NbAs2 (C2/m) | r2SCAN | elastic constant C44 122 GPa | elastic constant C55 93.2 GPa | elastic constant C66 83.9 GPa | elastic constant C15 1.3 GPa | elastic constant C25 13.8 GPa | elastic constant C35 -3.8 GPa
Ti₅TaRu₆ (Immm) | r2SCAN | partial DOS of Ti 3d states at EF per eV and Ti atom 0.30 | partial DOS of Ta 5d states at EF per eV and Ta atom 0.25 | partial DOS of Ru 4d states at EF per eV and Ru atom 0.12